Simulation summary

AsNa₆O₈Sb (P23, cubic)
functional: MACE-MPA-0 (machine-learned potential)
bulk modulus: 46 GPa